crystal & theory & remark & harmonic heat capacity (500 K) [J/(g K)] & harmonic heat capacity (600 K) [J/(g K)] \\
\hline
amorphous 82SiO2·10GeO2·8CaO & r²SCAN+rVV10 & a learned potential made the glass; the cells have voids & 0.902 & 0.959 \\